Simulation summary

1. In2O3 in the amorphous phase, O atom (neighbours In at 2.04 Å (which has 5 O), In at 2.09 Å (6 O), In at 2.20 Å (6 O); 2.33 Å from the defect) at interstitial H (charge -1; as H on metal; nearest metals In at 1.8 Å, In at 2.3 Å, In at 2.5 Å, In at 2.5 Å and In at 3.2 Å): r²SCAN (remark: not checked against measurements; a learned potential made the glass; usually not the lowest form at this charge; without the cell's charged background, about 0.2 eV higher per unit of positive charge; with the core hole its sign may differ) initial-state contribution to the O 1s binding energy shift from the average over O atoms in the defect-free film -0.53 eV, initial-state O 1s core-level binding energy shift relative to the same atom in the defect-free structure -0.60 eV
2. a-InGaZnO4 (cooling rate 270 K/ps), Zn atom (bonded to 4 O; 3.97 Å from the defect) at interstitial H (charge -1; as a hydroxyl; nearest metals Zn at 2.5 Å, Ga at 2.8 Å, In at 2.9 Å, Zn at 3.0 Å and Ga at 3.1 Å): r²SCAN (remark: not checked against measurements; a learned potential made the glass; metals trap two of the electrons, and in HSE06 such forms are almost never as stable as charge +1; includes a lasting rearrangement of the glass; without the cell's charged background, about 0.2 eV higher per unit of positive charge; with the core hole its sign may differ) initial-state contribution to the Zn 1s binding energy shift from the average over Zn atoms in the defect-free film -0.18 eV, initial-state Zn 1s core-level binding energy shift relative to the same atom in the defect-free structure -0.14 eV
3. W (tungsten) [Im-3m], [111] tensile test at a constant confining pressure of 4 GPa, other stresses relaxed, stress and strain measured from the hydrostatically compressed state: r²SCAN transverse strain along [1-10] at 15% tensile strain -3.9 %, transverse strain along [1-10] at 17.5% tensile strain -4.4 %, transverse strain along [1-10] at 20% tensile strain -4.9 %, transverse strain along [1-10] at 22.5% tensile strain -5.4 %, transverse strain along [1-10] at 25% tensile strain -5.9 %, transverse strain along [1-10] at 27.5% tensile strain -6.5 %
4. O at the hcp Ru Σ7(0001) twist boundary, interstitial site, solute coverage 2.26 atoms/nm²: LAK + Landauer transport (remark: the same calculation in r2SCAN missed its lab check on pure metals' clean boundaries; the solute changed the boundary's structure; may not be converged) solute-induced increase in specific grain boundary resistance -0.032 fΩ m², resistance–area product (RA) 0.601 fΩ m², electron reflection coefficient R (mean) 50.4 %, area-normalised Landauer conductance, G/A 0.8395 ×10¹⁵ S/m²